Calculated properties

- Ba2Ge (Pnma), La_Ba center, multiplicity 4, Wyckoff letter c, fractional position 0.15, 0.25, 0.58: HSE06 (remark: further charges may be stable) (+/0) level relative to the valence band maximum 0.31 eV, (+/0) level's depth below the conduction band minimum 0.00 eV
- half-Heusler DyPdBi, C_Bi center: r2SCAN with HSE06 band edges (remark: 4f levels left out) (0/-) level relative to the valence band maximum 0.01 eV, (0/-) level's depth below the conduction band minimum 0.23 eV
- MgSc5N6 (131) surface (C2/m), MgSc5N6 termination above MgSc5N6: r²SCAN surface energy γ 1.3 J/m2
- Rh2O3(II)-type In2O3, In_i center: HSE06 (remark: further charges may be stable) (3+/2+) level relative to the valence band maximum 2.35 eV, (3+/2+) level's depth below the conduction band minimum 0.12 eV, (2+/+) level relative to the valence band maximum 2.42 eV, (2+/+) level's depth below the conduction band minimum 0.06 eV, (+/0) level relative to the valence band maximum 2.46 eV, (+/0) level's depth below the conduction band minimum 0.01 eV
- MnP-type FeP (001) surface (Pnma), P termination above Fe: r²SCAN mean tensile surface stress (τ_11 + τ_22)/2 -0.3 N/m
- YCo3O6 (C2/m): r²SCAN V/N 11 Å3/atom
- Y1.5Bi0.5Ir2O7 (Fd-3m), random solid solution: r²SCAN mean absolute spin magnetic moment within Ir atomic spheres 0.25 Bohr magnetons
- Ba2MgHfSe5 (100) surface (Cmc2_1), Ba2MgHfSe5 termination above Ba2MgHfSe5, from the bulk band edges: r2SCAN+rVV10 CBM depth below vacuum 3.8 eV
- rock-salt MgS (Fm-3m), Cl on S's site: HSE06 (remark: further charges may be stable) (+/0) level relative to the valence band maximum 3.78 eV, (+/0) level's depth below the conduction band minimum 0.02 eV
- Bi3O2S3 (I4/mmm), V_O migration, ion charge: -2, path: the easiest: HSE06 on a learned potential's paths E_mig 0.39 eV
- hexagonal Sc3In (P63/mmc), (10-10) surface, ending in ScIn over 2 Sc: r²SCAN mean tensile surface stress (τ_11 + τ_22)/2 1.1 N/m
- MnIr2 (100) surface (Cm), Mn termination above Ir: r²SCAN work function 4.4 eV
- La3VO6 (Cmc2_1): r2SCAN+U magnetic moment per atom 0.2 μB/atom
- MgCd3Te4 (Amm2), (100) surface, ending in MgCdTe2 over Cd2Te2, from the bulk band edges: HSE06 ionization potential 5.8 eV
- Co1.5Ru0.5MnSn (Fm-3m), random solid solution: r²SCAN mean absolute spin magnetic moment within Co atomic spheres 1.15 Bohr magnetons, mean absolute spin magnetic moment within Ru atomic spheres 0.26 Bohr magnetons, mean absolute spin magnetic moment within Mn atomic spheres 3.45 Bohr magnetons
- cubic GaP, S_P center: r2SCAN with HSE06 band edges (+/0) level relative to the valence band maximum 2.26 eV, (+/0) level's depth below the conduction band minimum 0.01 eV [lab value: GaP (F-43m): defect level below the conduction band 0.107 eV (for S, donor), defect level below the conduction band 0.1 eV (for S, donor, approximate)]
- HgRh2Se4 (Fd-3m), Hg_Se center: r2SCAN with HSE06 band edges (remark: further charges may be stable) number of unpaired electrons in the +2 charge state 0.00, number of unpaired electrons in the +1 charge state 1
- beta-CrPO4: r2SCAN+U formation energy per atom -2.5 eV atom⁻¹
- Hf0.625Mo0.375O2 (P2_1/c), random solid solution: r²SCAN avg. NN spacing (Hf–O) 2.14 Å, avg. NN spacing (Mo–O) 2.10 Å
- VO2 (110) surface (I4/m), O termination above V: r2SCAN+U surface energy γ 0.6 J/m2
- SnGeO4 (Cmmm), N_O center, 4h position, fractional coordinates 0.21, 0, 0.5: HSE06 (remark: further charges may be stable) (0/-) level relative to the valence band maximum 2.19 eV, (0/-) level's depth below the conduction band minimum 0.78 eV
- Ba2ZrTiO6 (210) surface (Fm-3m), half a plane of Ba2O2 termination above ZrTiO4: r²SCAN surface energy γ 1.3 J/m2
- As2O5 (P212121), N on O's site, site 4a at 0.21 0.22 0.25: r2SCAN with HSE06 band edges (+/0) level relative to the valence band maximum 0.22 eV, (+/0) level's depth below the conduction band minimum 3.54 eV, (0/-) level relative to the valence band maximum 2.41 eV, (0/-) level's depth below the conduction band minimum 1.36 eV
- CaIn2O4 (311) surface (Fd-3m), half a plane of In termination above 3 O: r²SCAN surface energy γ 1.3 J/m2